First-principles data

| Compound | Symmetry | Case | Method | Remark | Workfunction [eV] |
|---|---|---|---|---|---|
| TaSiP | - | (100) thin film, slab thickness of about 8 Å, indexed in the ordered cell, Ta atoms nearest the surface replaced with W | LDA | - | 5.0 |
| (101̄0)-oriented trigonal LiYbCu₂P₂ surface | P3̄m1 | 6.8 Å slab | HSE06 | - | 5.0 |
| monoclinic Hf₂Zr₂VSe₁₀ | C2/m | 2D sheet, 1 ML | optB88-vdW | - | 5.8 |
| (111)-oriented cubic PdIn₂ surface | Fm3̄m | 14.7 Å slab | r2SCAN+D3(BJ) | - | 4.2 |
| (112̄0)-oriented hexagonal Fe₇Co surface | P6̄m2 | 6.1 Å slab | HSE06 | doubtful | 3.7 |
| (110)-oriented tetragonal Nb₅In surface | P4/mmm | 9.6 Å slab | r2SCAN+SOC | - | 4.6 |
| Sr₂CaMg₃ | - | (110) thin film, slab thickness of about 9 Å, indexed in the ordered cell, Ca atoms nearest the surface replaced with Y | GGA-PBEsol | - | 3.1 |
| (001)-oriented tetragonal WIr₈ surface | I4/mmm | 3.8 Å slab | vdW-DF3-opt1 | - | 5.8 |
| Ni3AgAl4 | R3m | (11-20) surface, 6.8 Å film | GGA-PBEsol | - | 4.3 |
| (010)-oriented monoclinic TiAu₉ surface | C2/m | 6.0 Å slab | r²SCAN | - | 5.0 |
| (101)-oriented tetragonal La₂Cu₂Ga surface | P4/mbm | 3.5 Å slab | HSE06 | - | 2.7 |
| (101̄0)-oriented hexagonal La₆GaSb₂ surface | P6̄2m | 22.1 Å slab | r2SCAN+D3(BJ)-ATM+SOC | - | 2.9 |
| monoclinic HfSeTe | Cm | 2D sheet, 2 layers thick | rVV10 | - | 4.9 |
| LaCuAlSi2 | I-4m2 | (100) surface, 8.1 Å film | HSEsol | - | 3.8 |
| (110)-oriented monoclinic W₅Mo surface | C2/m | 12.0 Å slab | r2SCAN+SOC | - | 4.1 |
| NiAlP | - | (110) thin film, slab thickness of about 12 Å, indexed in the ordered cell, Al atoms nearest the surface replaced with In | SOGGA | - | 4.2 |